compound & space group & case & theory & result \\
\hline
AgPbSn & #69 & - & MACE-MPA-0 (machine-learned potential) & V/N 25.6 Å^3/atom \\
ZrTiPd2Sn2 & #115 & at p = 2 GPa & PW91 & calculated smallest direct gap 0.513 eV \\